DFT results

Q: What does HSE06//r2SCAN+rVV10 give for the removal of one surface atom as GeF2(g) on Ge(100)-(2×1):Cl (one Cl on each dimer atom) with 6.3 Cl per nm² replaced by F (surface unit cell of 1.28 nm²) (remark: not checked against measurements; an upper bound)?
A: The removal energy (at the easiest site found, with any ligands taken from the surface) is 2.62 eV.

Q: What does HSE06//r2SCAN+rVV10 give for the removal of one surface atom as AlF3(g) on rearranged form of fluorinated α-Al2O3(1-102), with terminal F and bridging F, after replacing 3.3 O per nm² by 2 F each (surface unit cell of 1.22 nm²) (remark: not checked against measurements; a rebuilt layer, which a real surface needn't reach; an upper bound)?
A: The removal energy (at the easiest site found, with any ligands taken from the surface) is 2.85 eV.

Task: estimate the r2SCAN+rVV10 result for the removal of one surface atom as SiI4(g) on 4H-SiC(0001), with one H on each top Si atom, after replacing 12.2 H per nm² by I (0.98 nm² cell) (remark: not checked against measurements; a rebuilt layer, which a real surface needn't reach; an upper bound; on the hexagonally stacked one of this polytype's two terraces).
Answer: removal energy (at the easiest site found, with any ligands taken from the surface) 0.00 eV

Q: What does r2SCAN+rVV10 give for the removal of one surface atom as NH3(g) on GaN (10-10) slab with every top Ga bonded to one NH2 and every top N to one H, plus 1.0 adsorbed HF per nm² (surface unit cell of 0.99 nm²) (remark: not checked against measurements; an upper bound)?
A: The removal energy (at the easiest site found, with any ligands taken from the surface) is 0.45 eV.

Task: estimate the r2SCAN+rVV10 result for the removal of one surface atom as C(g) on diamond(111), with one H on each top C atom, after adsorbing 18.3 O per nm² (surface unit cell of 0.88 nm²) (remark: not checked against measurements; an upper bound).
Answer: removal energy (at the easiest site found, with any ligands taken from the surface) 12.23 eV

Q: What does HSE06//r2SCAN+rVV10 give for the removal of one surface atom as SiBr2(g) on clean (2×2) adatom-reconstructed Si(111) surface, with rest atoms, after uptake of 11.7 Br atoms/nm² (surface unit cell of 1.53 nm²) (remark: not checked against measurements; a rebuilt layer, which a real surface needn't reach; an upper bound; this coverage is unstable against its neighbours, or a lower structure was missed)?
A: The removal energy (at the easiest site found, with any ligands taken from the surface) is 0.54 eV.